At the vdW-DF-cx level, an Ir1 Pt1 Rh2(11-20) slab (R-3m) (4.1 Å thin film) shows an electron work function of 4.55 eV.
According to DFT (r2SCAN), the (110) surface of MoPt2 (Immm) (13.5 Å film) has an E_surf of 2.08 J m-2.
At the HSE12s level, a Hf1 In3 Sc2(110) slab (P4/mmm) (8.9 Å thin film) shows a density of states within about 0.2 eV of the Fermi energy of 0.644 states/eV per atom.
At the DFT (r2SCAN) level, a neutral La-on-Ir antisite (site 3 of 3) in La2TiIr4P3 (P-4m2) (30-atom cell) shows a density of states within about 0.4 eV of the Fermi energy of 0.591 states/eV per atom.
According to BEEF-vdW, a neutral vacant Ge site (VGe) (site 1 of 3) in Ge4 Pd1 Rh3 Sr2 (P-4m2) (simulation box of 30 atoms) has a density of states within about 0.4 eV of the Fermi energy of 0.620 states/eV per atom.
According to hybrid DFT (HSE06), Co1 Nb3 Ru2 Si3 (Amm2) has a calculated band gap E_g of 0.00 eV.
In the lab, ErAu2In (Fm-3m) shows a = 6.864 Å (Heusler type, 298 K, cubic cell doubled relative to CsCl cell). At the DFT (PBEsol) level, Heusler ErAu2In shows an a-axis length of 6.887 Å, a ρ of 13.75 g/cm^3, an avg. NN distance r_NN of 2.982 Å and a minimum atomic pair distance r_min of 2.982 Å.
At the DFT-LDA level, a neutral S interstitial in Hf3TiS2Se6 (P3m1) (48-atom cell, from the pure elements) (remark: doubtful: it includes the strain energy of another functional's geometry) shows a formation energy E_f of 1.70 eV.
According to hybrid DFT (HSE06), a neutral Te-on-Ti antisite in ZrTiAs2Te2 (Imm2) (30-atom cell, from the pure elements) (remark: doubtful: it includes the strain energy of another functional's geometry) has a formation energy E_f of 4.72 eV.
According to r²SCAN+D3(BJ), a Ta dopant on a Sn site (TaSn) (next to 2 S and 4 Se) in ordered Sn0.75Ge0.25S0.75Se1.25 (Pm) (1 in every 6 substituted) has an a-axis length of 6.413 Å, a lattice parameter b of 3.712 Å, a unit cell dimension c of 12.22 Å, an avg. dopant–NN distance (6 neighbors) of 2.560 Å and an atomic volume change ΔΩ/Ω_0 of -0.251 %.
At the TASK level, a (10-10)-oriented film of Bi5 Ge1 Pt3 (film thickness ~11 Å, plane indexed on the ordered lattice) shows an electron work function of 4.01 eV.
At the HSEsol level, a Br3 Cs1 Zn1(001) slab (C2/m) (11.6 Å thin film) shows a calculated band gap E_g of 5.18 eV.